Computed values

When AlAsIn₂P₂ (space group P3m1) (2 GPa) is calculated with DFT (PBE) (remark: without LO-TO splitting), the top zone-centre optical mode is 426 cm-1.

When argutite (germanium(IV) oxide) (+1.5% [001] uniaxial strain, lateral dimensions fixed) is calculated with rigid-ion Morse (force field), the E_strain is 3.656 meV per atom and the σ (uniaxial, tension positive) is 8.139 GPa.

We ran rigid-ion Morse (force field) on GeMg₂O₆Sn (space group R3) and found that its bulk modulus B is 203 GPa.

We ran rigid-ion Morse (force field) on MgZnAl4O8 (space group F-43m) and found that its shear modulus (VRH average) is 83.64 GPa, its VRH-averaged elastic modulus E is 222.6 GPa, its C11 is 280.4 GPa, its C12 is 188.1 GPa, its C44 is 124.4 GPa and its ν_H is 0.331.

We ran PW91 on rock-salt gallium mononitride (space group Fm3̄m) and found that its computed E_g^dir is 2.790 eV. In experiments on GaN (P63mc), the band gap is 3.4 eV (bulk).

When Mg₂O₃Zn (space group P3̄m1) is calculated with DFT (PBE), the computed E_g^dir is 3.489 eV.

When N₆Sc₅Y (space group P4/mmm) is calculated with DFT (PBEsol), the E_f is -2.01 eV atom⁻¹.

When BeSe (space group F-43m) (on the lattice of BeS) is calculated with DFT (PBEsol), the ν_H is 0.314, the isotropic aggregate V_P is 6.757 km s⁻¹, the polycrystalline shear wave velocity is 3.522 km s⁻¹ and the elastic Debye temperature θ_D is 484.8 K.

When CGeSi₂ (space group I4̄2d) (-1% biaxial strain parallel to (001)) is calculated with DFT (PBEsol), the directional harmonic mean hole mass ⟨1/m_h*⟩⁻¹ is 0.422 m_0, the E_strain is 2.247 meV per atom and the mean in-plane stress σ_∥ (positive = tensile) is -2.424 GPa.

When Co₈Ta₃Ti (space group P4̄m2) (same cell size and shape as TiMo₃Co₈) is calculated with DFT (PBEsol), the mean distance to the closest neighbouring atom is 2.440 Å and the mean distance d_avg of the 16 nearest atoms from the Ta site is 2.749 Å.

We ran DFT (PBE) on GaH₉Sc₂ (space group P3̄m1) and found that its m_e* is 1.20 m_0.

When TaWMoP3 (space group P3m1) is calculated with PET-MAD-S 1.6 (machine-learned potential), the mean atomic volume is 14.9 A^3/atom.